First-principles data

r2SCAN+D4 gives the lanthanum carbide LaC₇ (C2/m) an energy of formation of -0.1 eV per atom.
Experimentally, InTe (I4/mcm) has a formation enthalpy of -17.2 kcal/mol (298 K). r²SCAN gives TlSe-type InTe an energy of formation of -0.4 eV per atom.
r²SCAN predicts that perovskite TiYO₃ has an energy of formation of -3.5 eV per atom.
r2SCAN+U predicts that NaSr9V6O25 (P3) has an energy of formation of -2.9 eV per atom.
r²SCAN predicts that the calcium silver copper fluoride Ca₇Ag₂₄CuF₄₈ (Cmm2) has an energy of formation of -2.0 eV per atom.
r²SCAN gives the cadmium tantalum sulfide CdTa₃S₆ (P6₃22) an energy of formation of -1.2 eV per atom.
r²SCAN gives intermetallic HfPd₅Pb₂ (I4/mmm) an energy of formation of -0.5 eV per atom.
r²SCAN predicts that Ti₈HfSc₃Mn₄O₂₄ (R3) has an energy of formation of -3.1 eV per atom.
r2SCAN+rVV10 predicts that the zinc beryllium selenide ZnBe₃Se₄ (Pm) has an energy of formation of -0.9 eV per atom.
r2SCAN+U predicts that the lanthanum manganese titanium oxide La₂MnTiO₆ (P2₁/c) has an energy of formation of -3.4 eV per atom.
r2SCAN+rVV10 gives MgTeO₃ (R-3) an energy of formation of -1.9 eV per atom.
r²SCAN gives Dy10GeSi9O34 (Cm) an energy of formation of -3.4 eV per atom.